Calculated properties

SiO2 on 3C-SiC(001), model's 3 Si atoms bonded to two C, one H and one O in the 3C-SiC in a stack / PBEsol on HSE06 geometries (remark: atoms' shifts narrowly missed their lab check; one small model of the interface; the frozen core made Si's shifts 12% too large in test molecules) / mean initial-state Si 2p binding-energy shift (relative to the mean line inside the 3C-SiC) -0.34 eV / lowest initial-state Si 2p binding-energy shift (relative to the mean line inside the 3C-SiC) -0.48 eV / highest initial-state Si 2p binding-energy shift (relative to the mean line inside the 3C-SiC) -0.15 eV
SiO2 on strain-free, (001)-oriented Si0.75Ge0.25, model's 62 Si atoms bonded to three Si and one Ge in the Si0.75Ge0.25 in a stack / PBEsol on HSE06 geometries (remark: atoms' shifts narrowly missed their lab check; one small model of the interface; the alloy is an ordered stand-in; the frozen core made Si's shifts 12% too large in test molecules) / average initial-state Si 2p core-level shift relative to the mean binding energy inside the Si0.75Ge0.25 -0.01 eV / min ΔEB(Si 2p, initial state) relative to the Si0.75Ge0.25 interior mean -0.26 eV / maximum initial-state Si 2p binding energy with the mean line inside the Si0.75Ge0.25 taken as zero 0.19 eV
HfO2/SiO2 on Si(001) (model 2), model's 2 Si atoms bonded to three Si and one H in the Si in a stack / PBEsol on HSE06 geometries (remark: atoms' shifts narrowly missed their lab check; one small model of the interface; the frozen core made Si's shifts 12% too large in test molecules) / avg. initial-state Si 2p CLS vs. mean BE of interior Si -0.17 eV / initial-state Si 2p XPS shift (minimum, referenced to the average peak position inside the Si) -0.17 eV / max initial-state ΔEB(Si 2p) relative to the mean EB inside the Si -0.17 eV
nitrided Si(001)/SiO2 stack, model's 7 Si atoms bonded to two O and two Si in the Si in a stack / PBEsol on HSE06 geometries (remark: atoms' shifts narrowly missed their lab check; one small model of the interface; the frozen core made Si's shifts 12% too large in test molecules) / avg. initial-state Si 2p CLS vs. mean BE of interior Si 0.91 eV / initial-state Si 2p XPS shift (minimum, referenced to the average peak position inside the Si) 0.78 eV / max initial-state ΔEB(Si 2p) relative to the mean EB inside the Si 1.05 eV